Calculated properties

vdW-DF3-opt1 run on RhAg5Au3 [Imm2] (remark: doubtful: it includes the strain energy of another functional's geometry) finished: excess enthalpy over a mechanical mixture of I4/mmm RhAu8 and I4/mmm RhAg8 = -42.80 meV/atom